DFT results

formula	space group	functional	result
Fe2Rh6Pt	C2/m	r²SCAN + spin-orbit coupling	Fe orbital magnetic moment (spin quantization axis along b) 0.058 μ_B; mL(Fe) with the spin axis along [0.22 0 1] 0.062 μ_B
PdPt₂	I4/mmm	r²SCAN + spin-orbit coupling	local orbital moment on Pd for spin quantisation along the c axis 0.017 μ_B; local orbital moment on Pt for spin quantisation along the c axis 0.069 μ_B; m_orb(Pd) for M ∥ a -0.010 μ_B; m_orb(Pt) for M ∥ a 0.091 μ_B
V₂FePd₈	C2/m	r²SCAN + spin-orbit coupling	mL(V) with the spin axis along [1 0 −0.12] 0.009 μ_B; mL(Fe) with the spin axis along [1 0 −0.12] 0.069 μ_B; V orbital magnetic moment (spin quantization axis along b) 0.017 μ_B; Fe orbital magnetic moment (spin quantization axis along b) 0.065 μ_B
Fe₂Pt₆Au	C2/m	r²SCAN + spin-orbit coupling	mL(Fe) with the spin axis along [−0.30 0 1] 0.076 μ_B; mL(Au) with the spin axis along [−0.30 0 1] 0.018 μ_B; Fe orbital magnetic moment (spin quantization axis along b) 0.069 μ_B; Au orbital magnetic moment (spin quantization axis along b) 0.016 μ_B
ScZrMnNi₃	R3m	r²SCAN + spin-orbit coupling	local orbital moment on Zr for spin quantisation along the c axis -0.015 μ_B; local orbital moment on Mn for spin quantisation along the c axis 0.010 μ_B; m_orb(Sc) for M ∥ a -0.007 μ_B; m_orb(Zr) for M ∥ a -0.013 μ_B
Mn₂AgZn₉	P4/mmm	r²SCAN + spin-orbit coupling	local orbital moment on Mn for spin quantisation along the c axis 0.011 μ_B; m_orb(Mn) for M ∥ a 0.009 μ_B
FePd₅Ag₂	I4/mmm	r²SCAN + spin-orbit coupling	local orbital moment on Fe for spin quantisation along the c axis 0.055 μ_B; m_orb(Fe) for M ∥ a 0.064 μ_B
Ni₅Pt₂Sb	Fmmm	r²SCAN + spin-orbit coupling	local orbital moment on Pt for spin quantisation along the c axis 0.067 μ_B
W₂CrAl	Immm	r²SCAN + spin-orbit coupling	m_orb(W) for M ∥ a 0.000 μ_B; m_orb(Cr) for M ∥ a 0.024 μ_B; m_orb(Al) for M ∥ a -0.004 μ_B; local orbital moment on W for spin quantisation along the c axis -0.004 μ_B; local orbital moment on Cr for spin quantisation along the c axis 0.003 μ_B; local orbital moment on Al for spin quantisation along the c axis 0.000 μ_B
YFe₄Sn₆	I4̄2m	r²SCAN + spin-orbit coupling	local orbital moment on Fe for spin quantisation along the c axis 0.063 μ_B; m_orb(Fe) for M ∥ a 0.077 μ_B
V₁₁Fe	Immm	r²SCAN + spin-orbit coupling	Fe orbital magnetic moment (spin quantization axis along b) 0.030 μ_B; local orbital moment on Fe for spin quantisation along the c axis 0.031 μ_B
CaCrF₄	I4/mcm	r²SCAN + spin-orbit coupling	local orbital moment on Cr for spin quantisation along the c axis -0.010 μ_B